Task: estimate the rev-vdW-DF2 result for CH3CH2O on PF3-precovered Mo(110) (3.6 PF3/nm²) (in-plane cell area 1.12 nm²) (remark: this method missed its lab check on clean surfaces).
Answer: formation energy relative to CH4(g), H2O(g) and H2(g) -0.29 eV and adsorption energy penalty vs. the clean surface (positive = weaker binding) -0.13 eV

Task: estimate the rev-vdW-DF2 result for AlH(CH3) adsorbed on Al-terminated RuAl(100) precovered with 1.9 tmm per nm² (1.07 nm² cell, tmm: trimethylenemethane) (remark: this method missed its lab check on clean surfaces).
Answer: formation energy with respect to solid Al and gas-phase CH4 0.14 eV and adsorption energy penalty vs. the clean surface (positive = weaker binding) -0.06 eV